Simulation summary

With r2SCAN, we obtain for GaZnPS [#160] an energy of formation of -0.73 eV/atom.
With r2SCAN, we obtain for La3CrS6 [Pnnm] an energy of formation of -2.14 eV/atom.
With PBE0, we obtain for OF7P [#6] an energy of formation of -1.80 eV/atom.
Calculations on In6Pt2Ni [#139] with r2SCAN yield an energy of formation of -0.46 eV/atom.
With HSE06, we obtain for Ta3O6N [Cm] an energy of formation of -2.66 eV/atom.
Calculations on AsP [#156] with r²SCAN+D4 yield an energy of formation of 0.06 eV/atom.
With r²SCAN+rVV10, we obtain for Te3S [#152] an energy of formation of 0.02 eV/atom.
Calculations on CuSbSe [#31] with r2SCAN yield an energy of formation of -0.10 eV/atom.
Calculations on ThNd7B48 [#139] with r2SCAN yield an energy of formation of -0.54 eV/atom.
Calculations on Co2HgO4 [#227] with r²SCAN+U yield an energy of formation of -0.95 eV/atom.
Calculations on In2SbTe [#123] with r²SCAN+rVV10 yield an energy of formation of -0.25 eV/atom.
With r2SCAN, we obtain for Tb2ReC2 [Pnma] an energy of formation of -0.55 eV/atom.
Calculations on Sc2La2Sb3Te [#166] with r2SCAN yield an energy of formation of -1.39 eV/atom.
Calculations on Cu3Au-type Cu3Pd with r2SCAN yield an energy of formation of -0.10 eV/atom.
With r2SCAN, we obtain for Zn4Sn3O10 [P-1] an energy of formation of -1.68 eV/atom.
With HSE06, we obtain for Cd3TeO6 [R-3] an energy of formation of -1.15 eV/atom.
With r2SCAN, we obtain for NiFeCa2H6 [#225] an energy of formation of -0.43 eV/atom.
Calculations on γ-SnF2 [#92] with r²SCAN+rVV10 yield an energy of formation of -2.44 eV/atom. Measurements on SnF2 (C2/c) find a formation enthalpy of -648.5 kJ/mol (298.15 K).
With r²SCAN+rVV10, we obtain for SnZnCs2Te4 [#9] an energy of formation of -0.80 eV/atom.
With r2SCAN, we obtain for InTe [#225] an energy of formation of -0.39 eV/atom. Experimentally, InTe (I4/mcm) has a formation enthalpy of -17.2 kcal/mol (298 K).
With r2SCAN, we obtain for Na5Ba2Te2 [P4/nmm] an energy of formation of -0.88 eV/atom.
With r²SCAN+rVV10, we obtain for defect chalcopyrite In2ZnSe4 an energy of formation of -0.74 eV/atom.
With r2SCAN, we obtain for InTlSe2 [#227] an energy of formation of -0.60 eV/atom.
With r²SCANh, we obtain for Ga3AsS3 [#160] an energy of formation of -0.70 eV/atom.